Calculated properties

crystal, space group, system, functional, remark, result, experiment
MoPd2Au2, P-3m1, "(10-10) surface, 9.7 Å thin film", vdW-DF3-opt2, -, work function Φ 5.11 eV, -
Co4CuGa5, P4/mmm, "(110) surface, 8.0 Å thin film", HSE06 hybrid DFT, doubtful, work function Φ 4.50 eV, -
Sn4GeTe5, R-3m, "(11-20) surface, 6.6 Å thin film", DFT-LDA, "doubtful: the cells may differ in a second way, such as a distortion that only some of them made, so their differences needn't come from the stated change", VBM depth below vacuum 4.67 eV, -
Ti2NbMo5, I4/mmm, "neutral Mo-on-Nb antisite, 32-atom cell", SOGGA11, -, average DOS within approximately ±0.4 eV of the Fermi level 0.960 states/eV per atom, -
Ta3Nb5P8, P1, "neutral point defect V_P (site 5 of 5), 32-atom cell, chemical potentials of the pure elements", DFT (PBEsol), -, defect formation energy 4.53 eV, -
Ti3TaMn2, P4/mmm, "(110) surface, 8.4 Å thin film", r²SCAN+rVV10, doubtful: it includes the strain energy of another functional's geometry, E_surf 2.77 J/m2, -
MgCdZnS3, P6_3mc, -, DFT-LDA, -, electron band mass 0.16 mₑ, -
MgHg2Zn2Te5, I-4m2, "(100) surface, 8.9 Å thin film", r2SCAN meta-GGA, -, VBM depth below vacuum 5.27 eV, -
Hf4AuZn3, Pmm2, "point defect Zr_Hf (next to 2 Au, 6 Hf and 5 Zn), substitution level 1/16", DFT (PBEsol), -, substitution energy E_sub -0.11 eV, -
V7Ru, Im-3m, "neutral point defect Vac_Ru, 32-atom supercell", DFT (PBEsol), -, average DOS within approximately ±0.4 eV of the Fermi level 1.355 states/eV per atom, -
SrLa3Zn2, P4/mmm, "(101) surface, 7.2 Å thin film", HSEsol, doubtful: it includes the strain energy of another functional's geometry, E_surf 0.85 J/m2, -
MgGa5, C2/m, "(110) surface, 11.0 Å thin film", HSE06 hybrid DFT, doubtful: it includes the strain energy of another functional's geometry, E_surf 0.56 J/m2, -
chromium diphosphide (CrP2), C2/m, "(100) surface, 14.1 Å thin film", r²SCAN+rVV10, -, average DOS within approximately ±0.2 eV of the Fermi level 0.343 states/eV per atom, -
CaRuB, P4/nmm, "(100) surface, 9.9 Å thin film", DFT-LDA, -, average DOS within approximately ±0.2 eV of the Fermi level 0.566 states/eV per atom, -
Pd4Pt5, I4/mmm, -, HSE06 hybrid DFT, -, volume per atom 15.0 Å³/atom, -
SrPt2B, P3_212, -, MN12-SX, -, average DOS within approximately ±0.4 eV of the Fermi level 0.296 states/eV per atom, -
tetragonal thallium monosulfide, I4/mcm, "(100) surface, 11.5 Å thin film", r2SCAN meta-GGA, -, computed Eg^dir 1.493 eV, "bulk TlS (α-NaFeO2 type, R-3m): optical gap = 1.0 eV (normal conditions, approximate, optical absorption)"
Ti9ZnIn2, P4/mmm, "neutral point defect Zn_In, 24-atom cell, chemical potentials of the pure elements", HSE06 hybrid DFT, doubtful: it includes the strain energy of another functional's geometry, defect formation energy 0.30 eV, -
Mg2Rh, I4/mmm, "neutral point defect V_Mg, 27-atom supercell", r2SCAN meta-GGA, -, average DOS within approximately ±0.4 eV of the Fermi level 0.358 states/eV per atom, -
Fe2Pt3Ni, P4/mmm, "(101) surface, 10.4 Å film", r2SCAN meta-GGA, -, E_surf 2.07 J/m2, -
Ga6AlAsSb6, R3m, "neutral O interstitial, 42-atom cell", EV93, -, average DOS within approximately ±0.4 eV of the Fermi level 0.127 states/eV per atom, -
CrPd14Ga, P4/mmm, "neutral point defect V_Pd (site 3 of 5), 32-atom supercell", HSE06 hybrid DFT, doubtful, net spin magnetisation per cell 2.198 Bohr magnetons, -
alpha-ThSi2-type lanthanum digermanide, -, "point defect As_Ge, substitution level 1/20", r2SCAN meta-GGA, -, substitution energy E_sub -0.35 eV, -
KNa2LaCl6, R3, -, DFT (PBEsol), -, computed largest spacing between adjacent energy levels near the Fermi level 4.713 eV; computed gap between the highest occupied and lowest unoccupied levels 4.713 eV, -